Calculated properties

Hf2InN [R-3m] by r2SCAN meta-GGA -> ΔHf -1.09 eV per atom
TiSrBaSe4 [P21/m] by AM05 (remark: doubtful: it includes the strain energy of another functional's geometry) -> ΔHf -1.63 eV per atom
Al5P4Sb [I-4] by PET-OMAD-S (machine-learned potential) -> volume 21.9 Å³ per atom
KNaTe [F-43m] by AM05 -> electron effective mass 0.26 m₀